DFT results

ωB97X-D3(BJ) run on the gas-phase reaction CoCp(CO) + Si(OOH)(OSiH3)3 → CoH(OOSi(OSiH3)3)Cp(CO), second reactant: a molecular model of a hydroperoxide; surface modeled: silica finished: Hirshfeld charge q_Co in reactant 1 = 0.15 e, bond distance d(H–O) (reactant 2, reacting bond) = 0.97 Å, Mayer's bond order for the reacting hydrogen-oxygen bond in the second-listed reactant = 0.96
ωB97X-D3(BJ) run on gas-phase CH4 activation by Co(CO)3 through oxidative addition to yield CoH(CH3)(CO)3 finished: Hirshfeld charge q_Co in reactant 1 = 0.06 e, bond distance d(C–H) (reactant 2, reacting bond) = 1.10 Å, Mayer's bond order for the reacting carbon-hydrogen bond in the second-listed reactant = 1.00, Hirshfeld charge on C in the second reactant = -0.17 e